DFT results

* MnCoIrSn (Pmmm): MACE-MPA-0 (machine-learned potential) softest optical mode frequency at q = 0 (negative if unstable) 105.1 cm^-1
* orthorhombic NbNi2V3 (Fmm2), at the lattice parameters of Ta3NbNi2: r2SCAN+rVV10 density of states within about 0.2 eV of the Fermi energy 1.189 states/eV per atom